DFT results

According to an optimally tuned hybrid (PBE-based), Rb3Ba5TiNb2VO15(O2) (space group P1) has a tuned share of exact exchange at short range of 24.1 % and a spread of the Wannier function that it's tuned on of 1.35 Å².
At the an optimally tuned hybrid (PBE-based) level, ordered ZnSe0.5S0.5 (space group P-4m2) shows a tuned share of exact exchange at short range of 33.6 % and a spread of the Wannier function that it's tuned on of 3.10 Å².
At the an optimally tuned hybrid (PBE-based) level, Mg2Ta2Mo3N8 (space group Cmcm) shows a tuned share of exact exchange at short range of 5.4 % and a spread of the Wannier function that it's tuned on of 3.63 Å².
At the an optimally tuned hybrid (PBE-based) level, beta-lithium orthotantalate shows a tuned share of exact exchange at short range of 28.4 % and a spread of the Wannier function that it's tuned on of 1.01 Å².
According to an optimally tuned hybrid (PBE-based), rutile GeO2 (space group P42/mnm) has a tuned share of exact exchange at short range of 26.8 % and a spread of the Wannier function that it's tuned on of 0.79 Å².
At the an optimally tuned hybrid (PBE-based) level, K2HfO3 (space group P63/mcm) shows a tuned share of exact exchange at short range of 27.6 % and a spread of the Wannier function that it's tuned on of 1.26 Å².
At the an optimally tuned hybrid (PBE-based) level, Al32AsP31 (space group Pm) shows a tuned share of exact exchange at short range of 31.6 % and a spread of the Wannier function that it's tuned on of 2.81 Å².
At the an optimally tuned hybrid (PBE-based) level, Mg3SiTe (space group R-3m) shows a tuned share of exact exchange at short range of 19.8 % and a spread of the Wannier function that it's tuned on of 4.24 Å².
At the an optimally tuned hybrid (PBE-based) level, In2SiO5 (space group Pnnm) shows a tuned share of exact exchange at short range of 25.4 % and a spread of the Wannier function that it's tuned on of 1.09 Å².
According to an optimally tuned hybrid (PBE-based), TlRhGeSeS3 (space group R-3) has a tuned share of exact exchange at short range of 30.5 % and a spread of the Wannier function that it's tuned on of 2.91 Å².
At the an optimally tuned hybrid (PBE-based) level, Mg4HfTi3N8 (space group R-3m) shows a tuned share of exact exchange at short range of 16.9 % and a spread of the Wannier function that it's tuned on of 1.73 Å².
According to an optimally tuned hybrid (PBE-based), LiY2CuSe4 (space group P21/c) has a tuned share of exact exchange at short range of 40.0 % and a spread of the Wannier function that it's tuned on of 2.46 Å².
At the an optimally tuned hybrid (PBE-based) level, Cu3Mg2SbO6 (space group C2/m) shows a tuned share of exact exchange at short range of 26.6 % and a spread of the Wannier function that it's tuned on of 1.06 Å².
At the an optimally tuned hybrid (PBE-based) level, KLiCuPO4 (space group P32) shows a tuned share of exact exchange at short range of 37.2 % and a spread of the Wannier function that it's tuned on of 2.01 Å².
According to an optimally tuned hybrid (PBE-based), LiIn2GaSb2Te2 (space group P-4m2) has a tuned share of exact exchange at short range of 24.0 % and a spread of the Wannier function that it's tuned on of 4.43 Å².
At the an optimally tuned hybrid (PBE-based) level, PbBe4TiO7 (space group P6_3mc) shows a tuned share of exact exchange at short range of 26.1 % and a spread of the Wannier function that it's tuned on of 1.33 Å².
At the an optimally tuned hybrid (PBE-based) level, Na3BiO4 (space group P2/c) shows a tuned share of exact exchange at short range of 24.0 % and a spread of the Wannier function that it's tuned on of 0.92 Å².
According to an optimally tuned hybrid (PBE-based), LiTlCuInS4 (space group I-4) has a tuned share of exact exchange at short range of 25.0 % and a spread of the Wannier function that it's tuned on of 0.93 Å².
According to an optimally tuned hybrid (PBE-based), W3PoTe12O48 (space group P-1) has a tuned share of exact exchange at short range of 25.3 % and a spread of the Wannier function that it's tuned on of 0.84 Å².
At the an optimally tuned hybrid (PBE-based) level, BaBe2O3 (space group Cmcm) shows a tuned share of exact exchange at short range of 31.9 % and a spread of the Wannier function that it's tuned on of 1.25 Å².
According to an optimally tuned hybrid (PBE-based), hafnium(IV) nitride (space group Cmcm) has a tuned share of exact exchange at short range of 16.3 % and a spread of the Wannier function that it's tuned on of 1.89 Å².
According to an optimally tuned hybrid (PBE-based), Cu2ZnSnSeS3 (space group P1) has a tuned share of exact exchange at short range of 26.4 % and a spread of the Wannier function that it's tuned on of 0.72 Å².
At the an optimally tuned hybrid (PBE-based) level, spinel CdSc2Se4 shows a tuned share of exact exchange at short range of 35.1 % and a spread of the Wannier function that it's tuned on of 2.45 Å².
According to an optimally tuned hybrid (PBE-based), RbMgAs (space group P4/nmm) has a tuned share of exact exchange at short range of 31.7 % and a spread of the Wannier function that it's tuned on of 3.32 Å².
At the an optimally tuned hybrid (PBE-based) level, CuSi2P3 (space group Cc) shows a tuned share of exact exchange at short range of 21.6 % and a spread of the Wannier function that it's tuned on of 2.94 Å².
At the an optimally tuned hybrid (PBE-based) level, CaTa2O4 (space group Pmm2) shows a tuned share of exact exchange at short range of 12.6 % and a spread of the Wannier function that it's tuned on of 5.34 Å².
At the an optimally tuned hybrid (PBE-based) level, KNbO2 (space group P-6m2) shows a tuned share of exact exchange at short range of 9.5 % and a spread of the Wannier function that it's tuned on of 5.36 Å².
According to an optimally tuned hybrid (PBE-based), marcasite-type RuSb2 (space group Pnnm) has a tuned share of exact exchange at short range of 16.2 % and a spread of the Wannier function that it's tuned on of 5.95 Å².
At the an optimally tuned hybrid (PBE-based) level, TiGe2O6 (space group P4_2/mnm) shows a tuned share of exact exchange at short range of 24.3 % and a spread of the Wannier function that it's tuned on of 0.93 Å².
According to an optimally tuned hybrid (PBE-based), Ba4B11O20F (space group Cmc2_1) has a tuned share of exact exchange at short range of 35.3 % and a spread of the Wannier function that it's tuned on of 1.00 Å².
At the an optimally tuned hybrid (PBE-based) level, Lu2ZnSe4 (space group P6_3mc) shows a tuned share of exact exchange at short range of 38.9 % and a spread of the Wannier function that it's tuned on of 2.48 Å².
At the an optimally tuned hybrid (PBE-based) level, Sr6HfO8 (space group Fm-3m) shows a tuned share of exact exchange at short range of 28.5 % and a spread of the Wannier function that it's tuned on of 1.30 Å².